First-principles data

[scalar-relativistic CCSD(T)] Si–S pair (neutral atoms, isolated), lowest-energy state found, with respect to the isolated atoms (remark: not checked against measurements): interaction energy (1.6 Å apart) = -3.225 eV
[scalar-relativistic Hartree-Fock] Ar–V pair (neutral atoms, isolated), lowest-energy state found, with respect to the isolated atoms (remark: not checked against measurements): interaction energy (1.8 Å apart) = 5.291 eV, interaction energy (2 Å apart) = 2.723 eV, interaction energy (2.2 Å apart) = 1.542 eV, interaction energy (2.4 Å apart) = 1.014 eV, interaction energy (2.6 Å apart) = 0.734 eV, interaction energy (2.8 Å apart) = 0.533 eV
[scalar-relativistic ωB97M-V] H–Cl pair (neutral atoms, isolated), lowest-energy state found, with respect to the isolated atoms (remark: not checked against measurements): interaction energy (0.6 Å apart) = 31.08 eV, interaction energy (0.7 Å apart) = 14.84 eV, interaction energy (0.8 Å apart) = 5.568 eV, interaction energy (0.9 Å apart) = 0.345 eV, interaction energy (1 Å apart) = -2.500 eV, interaction energy (1.1 Å apart) = -3.937 eV
[scalar-relativistic MP2] C–La pair (neutral atoms, isolated), lowest-energy state found, with respect to the isolated atoms (remark: not checked against measurements; less sure, as one determinant describes the pair poorly): interaction energy (0.3 Å apart) = 2556.7 eV, interaction energy (1.1 Å apart) = 33.67 eV
[scalar-relativistic CCSD(T)] an isolated pair of neutral Si and Zr atoms, lowest electronic state found, relative to the separate atoms (remark: not checked against measurements): interaction energy (1.2 Å apart) = 46.56 eV, interaction energy (1.3 Å apart) = 29.79 eV, interaction energy (1.4 Å apart) = 18.84 eV, interaction energy (1.5 Å apart) = 11.56 eV, interaction energy (1.6 Å apart) = 6.754 eV, interaction energy (1.8 Å apart) = 0.969 eV
[scalar-relativistic LDA] Cr–Pd pair (neutral atoms, isolated), lowest-energy state found, with respect to the isolated atoms (remark: not checked against measurements): interaction energy (0.6 Å apart) = 993.2 eV, interaction energy (0.7 Å apart) = 543.6 eV, interaction energy (0.8 Å apart) = 310.1 eV, interaction energy (0.9 Å apart) = 184.0 eV, interaction energy (1 Å apart) = 111.8 eV, interaction energy (1.1 Å apart) = 68.05 eV
[scalar-relativistic Hartree-Fock] H–Mo pair (neutral atoms, isolated), lowest-energy state found, with respect to the isolated atoms (remark: not checked against measurements): interaction energy (0.6 Å apart) = 64.75 eV, interaction energy (0.7 Å apart) = 38.23 eV, interaction energy (0.8 Å apart) = 23.19 eV, interaction energy (0.9 Å apart) = 14.22 eV, interaction energy (1 Å apart) = 8.601 eV, interaction energy (1.1 Å apart) = 4.957 eV
[scalar-relativistic LDA] He–Ni pair (neutral atoms, isolated), lowest-energy state found, with respect to the isolated atoms (remark: not checked against measurements): interaction energy (0.05 Å apart) = 11065.0 eV, interaction energy (0.07 Å apart) = 6962.4 eV, interaction energy (0.1 Å apart) = 4095.0 eV, interaction energy (0.125 Å apart) = 2872.6 eV, interaction energy (0.15 Å apart) = 2112.4 eV, interaction energy (0.2 Å apart) = 1233.1 eV
[scalar-relativistic PBE0] Ar–Hf pair (neutral atoms, isolated), lowest-energy state found, with respect to the isolated atoms (remark: not checked against measurements; lacks spin-orbit coupling, which matters here): interaction energy (1.6 Å apart) = 14.18 eV, interaction energy (1.8 Å apart) = 6.708 eV, interaction energy (2 Å apart) = 3.230 eV, interaction energy (2.2 Å apart) = 1.626 eV, interaction energy (2.4 Å apart) = 0.861 eV, interaction energy (2.6 Å apart) = 0.504 eV
[scalar-relativistic MP2] Mg–As pair (neutral atoms, isolated), lowest-energy state found, with respect to the isolated atoms (remark: not checked against measurements): interaction energy (0.6 Å apart) = 470.7 eV, interaction energy (0.7 Å apart) = 276.5 eV, interaction energy (0.8 Å apart) = 164.2 eV, interaction energy (0.9 Å apart) = 101.4 eV, interaction energy (1 Å apart) = 65.53 eV, interaction energy (1.1 Å apart) = 44.10 eV
[scalar-relativistic ωB97M-V] Li–Pb pair (neutral atoms, isolated), lowest-energy state found, with respect to the isolated atoms (remark: not checked against measurements): interaction energy (0.125 Å apart) = 10062.4 eV, interaction energy (0.15 Å apart) = 7138.0 eV, interaction energy (0.2 Å apart) = 3974.1 eV, interaction energy (0.25 Å apart) = 2465.9 eV, interaction energy (0.3 Å apart) = 1637.6 eV, interaction energy (0.35 Å apart) = 1127.7 eV
[scalar-relativistic ωB97M-V] pair of neutral H atoms in vacuum, lowest-energy state found, with respect to the isolated atoms (remark: not checked against measurements): interaction energy (0.05 Å apart) = 236.8 eV, interaction energy (0.07 Å apart) = 155.1 eV, interaction energy (0.1 Å apart) = 94.59 eV, interaction energy (0.125 Å apart) = 66.88 eV, interaction energy (0.15 Å apart) = 48.85 eV, interaction energy (0.2 Å apart) = 27.28 eV
[scalar-relativistic ωB97M-V] Sc–Se pair (neutral atoms, isolated), lowest-energy state found, with respect to the isolated atoms (remark: not checked against measurements): interaction energy (0.25 Å apart) = 7780.3 eV, interaction energy (0.3 Å apart) = 5064.1 eV, interaction energy (0.35 Å apart) = 3492.8 eV, interaction energy (0.4 Å apart) = 2500.3 eV, interaction energy (0.45 Å apart) = 1760.1 eV, interaction energy (0.5 Å apart) = 1261.6 eV
[scalar-relativistic r2SCAN] Cl–Kr pair (neutral atoms, isolated), lowest-energy state found, with respect to the isolated atoms (remark: not checked against measurements): interaction energy (0.5 Å apart) = 1201.3 eV, interaction energy (0.6 Å apart) = 676.9 eV, interaction energy (0.7 Å apart) = 418.6 eV, interaction energy (0.8 Å apart) = 275.5 eV, interaction energy (0.9 Å apart) = 185.5 eV, interaction energy (1 Å apart) = 124.9 eV
[scalar-relativistic r2SCAN] Cu–Tc pair (neutral atoms, isolated), lowest-energy state found, with respect to the isolated atoms (remark: not checked against measurements; r2SCAN's free Tc atom has a configuration that isn't the lowest in CCSD(T)): interaction energy (0.9 Å apart) = 193.4 eV, interaction energy (1 Å apart) = 118.9 eV, interaction energy (1.1 Å apart) = 73.73 eV, interaction energy (1.2 Å apart) = 45.90 eV, interaction energy (1.3 Å apart) = 28.74 eV, interaction energy (1.4 Å apart) = 17.83 eV
[scalar-relativistic PBE0] pair of neutral Ni atoms in vacuum, lowest-energy state found, with respect to the isolated atoms (remark: not checked against measurements): interaction energy (2 Å apart) = -1.463 eV